- wurtzite beryllium oxide in #186, F–B defect pair (F(O)–B(Be)), charge -1, C1 symmetry, atom: the defect's F, with 3 Be as neighbours: r²SCAN single-atom (Einstein) wavenumber (stiffest axis, with all other atoms held) 502 cm-1, single-atom (Einstein) wavenumber (middle axis, with all other atoms held) 455 cm-1, single-atom (Einstein) wavenumber (softest axis, with all other atoms held) 340 cm-1
- zinc-blende boron nitride, N-on-B antisite defect (N(B)), charge -1, Cs symmetry, atom: the defect's N, with 2 N as neighbours: RPBE at r2SCAN's lattice single-atom (Einstein) wavenumber (stiffest axis, with all other atoms held) 786 cm-1
- alpha-tin monoxide in #129, vacancy–N defect pair (V(O)–N(O)), charge -1, C1 but nearly C2 symmetry, atom: the defect's N, with 4 Sn as neighbours: r²SCAN single-atom (Einstein) wavenumber (stiffest axis, with all other atoms held) 523 cm-1, single-atom (Einstein) wavenumber (middle axis, with all other atoms held) 477 cm-1, single-atom (Einstein) wavenumber (softest axis, with all other atoms held) 445 cm-1
- hexagonal lanthanum oxide, H–Al defect pair (H(i)–Al(La)), charge -1, Cs symmetry, atom: the defect's H, with 6 La and 6 O as neighbours: r²SCAN single-atom (Einstein) wavenumber (stiffest axis, with all other atoms held) 1043 cm-1, single-atom (Einstein) wavenumber (middle axis, with all other atoms held) 893 cm-1, single-atom (Einstein) wavenumber (softest axis, with all other atoms held) 762 cm-1
- wurtzite AlN in P63mc, C on Al's site, charge 0, Cs symmetry, atom: the defect's C, with 3 N as neighbours: r²SCAN single-atom (Einstein) wavenumber (stiffest axis, with all other atoms held) 845 cm-1, single-atom (Einstein) wavenumber (middle axis, with all other atoms held) 830 cm-1, single-atom (Einstein) wavenumber (softest axis, with all other atoms held) 261 cm-1
- m-zirconia, N–N defect pair (N(O)–N(O)), charge +2, at a 3-fold site of O, C1 symmetry, atom: the other of the defect's two N, with 1 N and 2 Zr as neighbours: r²SCAN (remark: the ground state's spin is unsure) single-atom (Einstein) wavenumber (stiffest axis, with all other atoms held) 1045 cm-1, single-atom (Einstein) wavenumber (middle axis, with all other atoms held) 494 cm-1, single-atom (Einstein) wavenumber (softest axis, with all other atoms held) 312 cm-1
- 4H-silicon carbide in #186, Ti–P defect pair (Ti(Si)–P(C)), 4H polytype, charge 0, Cs but nearly C3v symmetry, atom: the defect's P, with 3 Si and 1 Ti as neighbours: RPBE at r2SCAN's lattice single-atom (Einstein) wavenumber (stiffest axis, with all other atoms held) 446 cm-1
- hafnium oxide in #29, vacancy–C defect pair (V(O)–C(O)), charge -4, at a 3-fold site of O, C1 symmetry, atom: the defect's C, with 4 Hf as neighbours: r²SCAN single-atom (Einstein) wavenumber (stiffest axis, with all other atoms held) 805 cm-1, single-atom (Einstein) wavenumber (middle axis, with all other atoms held) 718 cm-1, single-atom (Einstein) wavenumber (softest axis, with all other atoms held) 461 cm-1
- cubic Sc2O3 in Ia-3, F on O's site next to interstitial H, charge 0, C1 symmetry, atom: the defect's H, with 4 Sc and 6 O as neighbours: r²SCAN single-atom (Einstein) wavenumber (stiffest axis, with all other atoms held) 1386 cm-1, single-atom (Einstein) wavenumber (middle axis, with all other atoms held) 1232 cm-1, single-atom (Einstein) wavenumber (softest axis, with all other atoms held) 885 cm-1
- zinc-blende GaAs in F-43m, Mg on Ga's site next to interstitial H, charge 0, Cs symmetry, atom: the defect's H, with 1 As and 1 Mg as neighbours: r²SCAN (remark: the cell may be too small) single-atom (Einstein) wavenumber (stiffest axis, with all other atoms held) 2248 cm-1, single-atom (Einstein) wavenumber (middle axis, with all other atoms held) 593 cm-1, single-atom (Einstein) wavenumber (softest axis, with all other atoms held) 350 cm-1
- cubic diamond (carbon), C–Ge defect pair (C(i)–Ge(C)), charge -2, Cs symmetry, atom: the defect's C, with 3 C as neighbours: r²SCAN (remark: the defect has a further local mode, which wasn't calculated) single-atom (Einstein) wavenumber (stiffest axis, with all other atoms held) 1526 cm-1, single-atom (Einstein) wavenumber (middle axis, with all other atoms held) 1344 cm-1, single-atom (Einstein) wavenumber (softest axis, with all other atoms held) 420 cm-1
- zinc telluride, P–Cl defect pair (P(Te)–Cl(Te)), charge 0, Cs symmetry, atom: the defect's P, with 4 Zn as neighbours: r²SCAN single-atom (Einstein) wavenumber (stiffest axis, with all other atoms held) 335 cm-1, single-atom (Einstein) wavenumber (middle axis, with all other atoms held) 315 cm-1, single-atom (Einstein) wavenumber (softest axis, with all other atoms held) 287 cm-1
- gallium nitride, Sn–B defect pair (Sn(Ga)–B(Ga)), charge +1, C1 symmetry, atom: the defect's B, with 4 N as neighbours: r²SCAN single-atom (Einstein) wavenumber (stiffest axis, with all other atoms held) 660 cm-1, single-atom (Einstein) wavenumber (middle axis, with all other atoms held) 620 cm-1, single-atom (Einstein) wavenumber (softest axis, with all other atoms held) 592 cm-1
- α-alumina, F–C defect pair (F(O)–C(O)), charge -3, C1 symmetry, atom: the defect's C, with 5 Al as neighbours: r²SCAN single-atom (Einstein) wavenumber (stiffest axis, with all other atoms held) 935 cm-1, single-atom (Einstein) wavenumber (middle axis, with all other atoms held) 813 cm-1, single-atom (Einstein) wavenumber (softest axis, with all other atoms held) 628 cm-1